{"compound": "a single Cu adatom at a B step (with a triangular microfacet), with Al in every second site of its edge, of Cu(111)", "method": "transition-state theory on r2SCAN+rVV10", "remark": "this method missed its lab check on barriers; the added element's arrangement is assumed; only a scale, as the barrier is under 3 kT", "rate constant k(25 °C) per path for terrace hops [s⁻¹]": 1.6e+11, "rate constant k(100 °C) per path for terrace hops [s⁻¹]": 2.6e+11, "rate constant k(250 °C) per path for terrace hops [s⁻¹]": 4.7e+11, "rate constant k(400 °C) per path for terrace hops [s⁻¹]": 6.5e+11}
{"compound": "isolated Ru(ads) at step B (triangular microfacet) of Ir(111)", "method": "transition-state theory on r2SCAN+rVV10", "remark": "this method missed its lab check on barriers; functionals disagree on its spin", "rate constant k(25 °C) per path for terrace hops [s⁻¹]": 1.2e+08, "rate constant k(100 °C) per path for terrace hops [s⁻¹]": 8.6e+08, "rate constant k(250 °C) per path for terrace hops [s⁻¹]": 8.2e+09, "rate constant k(400 °C) per path for terrace hops [s⁻¹]": 2.9e+10}
{"compound": "a single Ru adatom at an A step (with a square microfacet) of Ag(111)", "method": "transition-state theory on r2SCAN+rVV10", "remark": "this method missed its lab check on barriers; the adatom is metastable, as it's lower once it enters or rearranges the surface; only a scale, as the barrier is under 3 kT", "rate constant k(25 °C) per path for terrace hops [s⁻¹]": 2.4e+11, "rate constant k(100 °C) per path for terrace hops [s⁻¹]": 3.2e+11, "rate constant k(250 °C) per path for terrace hops [s⁻¹]": 4.5e+11, "rate constant k(400 °C) per path for terrace hops [s⁻¹]": 5.4e+11}
{"compound": "a single Ru adatom at an A step (with a square microfacet), with In in every third site of its edge, of Ru(0001)", "method": "transition-state theory on r2SCAN+rVV10 with PBEsol's prefactor", "remark": "this method missed its lab check on barriers; the adatom is metastable, as it's lower once it enters or rearranges the surface; the slab's magnetism may be an artefact; the added element's arrangement is assumed", "rate constant k(25 °C) per path for terrace hops [s⁻¹]": 99, "rate constant k(100 °C) per path for terrace hops [s⁻¹]": 13000, "rate constant k(250 °C) per path for terrace hops [s⁻¹]": 3.3e+06, "rate constant k(400 °C) per path for terrace hops [s⁻¹]": 7.2e+07}
{"compound": "Ni/Mo(110), single adatom at a close-packed step", "method": "transition-state theory on RPBE with r2SCAN+rVV10's prefactor", "remark": "the same calculation in r2SCAN+rVV10 missed its lab check on barriers", "rate constant k(25 °C) per path for terrace hops [s⁻¹]": 210000, "rate constant k(100 °C) per path for terrace hops [s⁻¹]": 4.9e+06, "rate constant k(250 °C) per path for terrace hops [s⁻¹]": 1.8e+08, "rate constant k(400 °C) per path for terrace hops [s⁻¹]": 1.3e+09}
{"compound": "single Mo adatom at an A step (with a square microfacet) of Co(0001)", "method": "transition-state theory on RPBE", "remark": "the same calculation in r2SCAN+rVV10 missed its lab check on barriers; functionals disagree on its spin", "rate constant k(25 °C) per path for terrace hops [s⁻¹]": 2.9e+07, "rate constant k(100 °C) per path for terrace hops [s⁻¹]": 3e+08, "rate constant k(250 °C) per path for terrace hops [s⁻¹]": 4.2e+09, "rate constant k(400 °C) per path for terrace hops [s⁻¹]": 1.9e+10}
{"compound": "single Al adatom at an A step (with a square microfacet) of Pt(111)", "method": "transition-state theory on r2SCAN+rVV10 with PBEsol's prefactor", "remark": "this method missed its lab check on barriers; the slab's magnetism may be an artefact", "rate constant k(25 °C) per path for terrace hops [s⁻¹]": 2e+08, "rate constant k(100 °C) per path for terrace hops [s⁻¹]": 1.5e+09, "rate constant k(250 °C) per path for terrace hops [s⁻¹]": 1.5e+10, "rate constant k(400 °C) per path for terrace hops [s⁻¹]": 5.3e+10}
{"compound": "a single Rh adatom at an A step (with a square microfacet), with Ag in every second site of its edge, of Rh(111)", "method": "transition-state theory on RPBE with PBEsol's prefactor", "remark": "the same calculation in r2SCAN+rVV10 missed its lab check on barriers; the adatom is metastable, as it's lower once it enters or rearranges the surface; the added element's arrangement is assumed", "rate constant k(25 °C) per path for terrace hops [s⁻¹]": 2.4e+09, "rate constant k(100 °C) per path for terrace hops [s⁻¹]": 9.7e+09, "rate constant k(250 °C) per path for terrace hops [s⁻¹]": 4.7e+10, "rate constant k(400 °C) per path for terrace hops [s⁻¹]": 1.1e+11}
{"compound": "isolated Mo(ads) at step B (triangular microfacet) of Au(111)", "method": "transition-state theory on r2SCAN+rVV10", "remark": "this method missed its lab check on barriers; the adatom is metastable, as it's lower once it enters or rearranges the surface; only a scale, as the barrier is under 3 kT", "rate constant k(25 °C) per path for terrace hops [s⁻¹]": 6.4e+10, "rate constant k(100 °C) per path for terrace hops [s⁻¹]": 1.2e+11, "rate constant k(250 °C) per path for terrace hops [s⁻¹]": 2.3e+11, "rate constant k(400 °C) per path for terrace hops [s⁻¹]": 3.3e+11}
{"compound": "a single Cu adatom at a close-packed step of W(110)", "method": "transition-state theory on PBEsol with r2SCAN+rVV10's prefactor", "remark": "the same calculation in r2SCAN+rVV10 missed its lab check on barriers", "rate constant k(25 °C) per path for terrace hops [s⁻¹]": 6.5e+06, "rate constant k(100 °C) per path for terrace hops [s⁻¹]": 7.5e+07, "rate constant k(250 °C) per path for terrace hops [s⁻¹]": 1.2e+09, "rate constant k(400 °C) per path for terrace hops [s⁻¹]": 5.6e+09}
{"compound": "isolated Al adatom at an Si-alloyed B-type step edge on Al(111) (Si in alternate edge sites)", "method": "transition-state theory on PBEsol with r2SCAN+rVV10's prefactor", "remark": "the same calculation in r2SCAN+rVV10 missed its lab check on barriers; the added element's arrangement is assumed", "rate constant k(25 °C) per path for terrace hops [s⁻¹]": 7.4e+10, "rate constant k(100 °C) per path for terrace hops [s⁻¹]": 1.7e+11}